According to ωB97M-V//ωB97X-D3(BJ), the gas-phase dissociation InEt(hmds)⁻ → InEt⁻ + hmds (hmds: bis(trimethylsilyl)amido) (remark: not checked against measurements) has a dissociation energy at 0 K of 3.86 eV.
At the ωB97M-V//ωB97X-D3(BJ) level, F loss from SOF4⁺ to give SOF3⁺ in the gas phase (remark: not checked against measurements) shows a dissociation energy at 0 K of 0.21 eV.
At the ωB97M-V//ωB97X-D3(BJ) level, gas-phase H⁻ elimination from CHF2CHF2⁻ (a complex of weakly interacting fragments) to form CHF2CF2 (parent molecule: 1,1,2,2-tetrafluoroethane) (remark: not checked against measurements; the ion is at best metastable) shows a dissociation energy at 0 K of 3.11 eV.
At the ωB97M-V//ωB97X-D3(BJ) level, Br loss from TiBr2⁺ to give TiBr⁺ in the gas phase (remark: not checked against measurements) shows a dissociation energy at 0 K of 3.08 eV.
At the ωB97M-V//ωB97X-D3(BJ) level, the gas-phase dissociation GaCl(OEt)⁺ → Ga(OEt)⁺ + Cl (remark: not checked against measurements) shows a dissociation energy at 0 K of 3.36 eV.
At the ωB97M-V//ωB97X-D3(BJ) level, Cl loss from NbOCl⁺ to give NbO⁺ in the gas phase (remark: not checked against measurements) shows a dissociation energy at 0 K of 3.65 eV.
At the ωB97M-V//ωB97X-D3(BJ) level, the gas-phase dissociation WOCl4(NCMe)⁺ → WOCl4 + MeCN⁺ (NCMe: acetonitrile) (remark: not checked against measurements) shows a dissociation energy at 0 K of 3.03 eV.
According to ωB97M-V//ωB97X-D3(BJ), loss of Cl⁻ from gaseous MoH2Cl2⁻ to give MoH2Cl (remark: not checked against measurements) has a dissociation energy at 0 K of 2.83 eV.
According to ωB97M-V//ωB97X-D3(BJ), the gas-phase dissociation AlCl3(PMe3)⁻ (in loosely held pieces) → AlCl2(PMe3)⁻ + Cl (remark: not checked against measurements; the ion is at best metastable; a dipole-bound anion wouldn't show in this basis) has a dissociation energy at 0 K of 3.92 eV.
According to ωB97M-V//ωB97X-D3(BJ), the gas-phase dissociation GeF(OH)⁺ → GeF⁺ + OH (remark: not checked against measurements) has a dissociation energy at 0 K of 1.44 eV.
According to ωB97M-V//ωB97X-D3(BJ), the gas-phase dissociation MoCl6⁺ (rearranged) → MoCl5 + Cl⁺ (remark: not checked against measurements; far from the other functionals) has a dissociation energy at 0 K of 5.18 eV.
At the ωB97M-V//ωB97X-D3(BJ) level, the gas-phase dissociation OsOCl⁺ → OsO + Cl⁺ (remark: not checked against measurements; a ground state's spin is unsure; spin-contaminated; lacks the spin-orbit correction) shows a dissociation energy at 0 K of 8.14 eV.
According to ωB97M-V//ωB97X-D3(BJ), the gas-phase dissociation SnH3(iPr)⁺ (in loosely held pieces) → SnH3 + iPr⁺ (remark: not checked against measurements) has a dissociation energy at 0 K of 1.45 eV.
According to ωB97M-V//ωB97X-D3(BJ), loss of Br⁻ from gaseous SF2Br⁻ to give SF2 (remark: not checked against measurements) has a dissociation energy at 0 K of 0.82 eV.
At the ωB97M-V//ωB97X-D3(BJ) level, the gas-phase dissociation BCl2(NMe2)⁺ → BCl(NMe2) + Cl⁺ (remark: not checked against measurements) shows a dissociation energy at 0 K of 9.13 eV.
At the ωB97M-V//ωB97X-D3(BJ) level, the dissociation of gaseous W(CO)2(NH3)⁻ into W(CO)(NH3)⁻ and CO (remark: not checked against measurements; spin-contaminated) shows a dissociation energy at 0 K of 2.10 eV.